Ba2PbZrO6 (P4/mmm) by vdW-DF (remark: doubtful) → hole mass (harmonic mean over directions) 1.226 m_e
Cd4SeTe3 (P3m1) by GGA-PBE → hole mass (harmonic mean over directions) 0.131 m_e
ScInN2 (P2/m) by GGA-PBEsol → hole mass (harmonic mean over directions) 0.587 m_e
CdHgZnTe3 (Cm) by r²SCAN → hole mass (harmonic mean over directions) 0.138 m_e